First-principles data

Within B2GP-PLYP-D3(BJ)//ωB97X-D3(BJ), the gas-phase dissociative ionization e⁻ + InMe2(OSiH3) → InMe2 + SiH3O⁺ (rearranged) + 2 e⁻ (remark: not checked against measurements) is found to have a thermochemical onset at 0 K of 10.48 eV.

Within r²SCAN+rVV10, a free-standing (-111) film of 6 cation layers cut from monoclinic (P21/c) ZrO2 (with 2 H2O taken up on each face per 44 Å² cell) (remark: not checked against measurements) is found to have a layer-averaged bond length for cation layer 1 (layer 1 outermost, both faces averaged) of 2.146 Å, a layer-averaged bond length for cation layer 2 (layer 1 outermost, both faces averaged) of 2.142 Å and a layer-averaged bond length for cation layer 3 (layer 1 outermost, both faces averaged) of 2.142 Å.

the gas-phase dissociative ionization e⁻ + ZrCl2(OiPr) → ZrCl2 + OiPr⁺ (rearranged) + 2 e⁻ was studied in PBE0-D3(BJ)//ωB97X-D3(BJ) (remark: not checked against measurements), where its thermochemical onset at 0 K equals 10.84 eV.

Within LDA on rescaled PBEsol geometries, the step along [1-11] on the (110) surface of MoSi2 (C11b structure, unreconstructed, one layer high, from the vicinal (2 1 -1) surface with terraces 5.9 Å wide, third lowest-energy edge termination in PBEsol at midway chemical potentials, whose least coordinated atom is Mo with 5 neighbours, with 1 fewer Si atom per period than the crystal and its terraces would have) (remark: such dipoles came out smaller than the few measured ones) is found to have an electric dipole moment of one repeat length of step (positive for work function change ΔΦ < 0) of 0.341 D.

The reaction O-H* + Zr(NMe2)4 → O-Zr(NMe2)3* + HNMe2 (Zr(NMe2)4 = tetrakis(dimethylamido)zirconium) on amorphous Al2O3 with 7.2 OH per 100 Å² of surface (surface cell area 1.11 nm², p = 10 Pa) was studied in transition-state theory on r²SCAN+rVV10 (remark: this method missed its lab check on sticking probabilities; crowded by its periodic images; includes a surface proton's move; one patch of a glass that a learned potential made; the slab has a lower form), where its activation energy for reaction out of the adsorbed state from the Arrhenius equation at 250 °C equals 0.08 eV, its base-10 logarithm of the Arrhenius A factor for reaction from the adsorbed precursor state in s⁻¹ at 250 °C equals 11.7 and its log k (base 10, k in s⁻¹) for the surface reaction from the adsorbed state at 250 °C equals 10.9.

the elementary step Al(CH3CH(CH2)CH3)3Br* → Al(CH3CH(CH2)CH3)3* + Br* over the Al–Sc-terminated (111) surface of Al3Sc was studied in optB88-vdW//rev-vdW-DF2 (remark: the same calculation in rev-vdW-DF2 missed its lab check; only an estimate, as no saddle converged), where its forward activation barrier from the adsorbed reactant equals 0.37 eV.

Within r²SCAN with semicore states, an In atom (bonded to 6 O at 2.09 to 2.46 Å) in amorphous In-Ga-Zn oxide (In:Ga:Zn = 2:1:2) (defect-free, quenched sample 2) (remark: such values missed their lab check, which had only other elements; a learned potential made the glass) is found to have an indium-115 quadrupolar coupling C_Q of 283 MHz.

Within r²SCAN+rVV10 on rev-vdW-DF2 geometries, an ordered monolayer of the phosphonic acid C12H24F3O3P (R-PO(OH)2 → RPO3H* + H*, R = 12,12,12-trifluorododecyl, H* on a surface anion) on pristine Cu2O(111) (2.15 molecules/nm², 2 per cell) (remark: not checked against measurements; a non-stoichiometric surface may be more stable; a proton has passed between the heads, so the equation gives their average form; includes a rearrangement of the surface) is found to have a grafting energy per molecule from the vapour onto the ungrafted surface (favourable when negative) of -3.44 eV.

Within DFT (r2SCAN), polar orthorhombic (Pca21) HfO2 with uncompensated vacancies on 1.56% of the O sites ((111) film at -2% biaxial strain, Hf32O63 cell) (remark: not checked against measurements) is found to have a cell parameter a of 5.194 Å, a b-axis lattice parameter of 4.993 Å and a c-axis length of 5.020 Å.

A Zn atom (bonded to 3 O; to 4 O without the defect; 1.73 Å from the defect) at an O vacancy (charge 0; the missing O was bonded to 1 In, 1 Ga and 2 Zn; nearest metals Ga at 1.7 Å, Zn at 1.7 Å, In at 2.6 Å, Zn at 2.8 Å and Ga at 3.7 Å) in amorphous InGaZnO4 (cooled at 3 K/ps) was studied in LAK on r²SCAN geometries (remark: such values missed their lab check; a learned potential made the glass), where its zinc-67 quadrupolar coupling C_Q equals 17.7 MHz.

Zn at a substitutional site complexed with Zn at a substitutional site (Zn_Si–Zn_Si) in Si-I (charge +1, spin 1/2, about C2h symmetry, nucleus: Si with 4 Si at 2.34 to 2.36 Å, 2.34 Å from the atom with the most spin, mean of 4 alike) was studied in r²SCAN on HSE06 geometries (remark: probably depends on the cell's size; sensitive to the k-mesh; the isotropic part lacks core polarization), where its isotropic ²⁹Si hyperfine parameter A_iso equals 0.80 MHz and its b(²⁹Si) (A∥ = a + 2b) equals -1.79 MHz.

Within PBE0-D3(BJ) on r²SCAN+rVV10 geometries, one Ne atom in amorphous Si2N2O (at one cell's bottleneck, in a ring of 5 Si, 4 N and 1 O atoms, centred 1.61 Å from the nearest atom of the undisturbed glass, closest contact Ne to O 2.12 Å) (remark: not checked against measurements; a learned potential made the glass) is found to have an E_TS − E_gas for permeation (TS: highest point of the easiest path through the glass, gas: free-gas reference state) of 2.91 eV and a diffusion barrier (highest point on the lowest-barrier path through the glass, relative to the lowest-energy site) of 2.89 eV.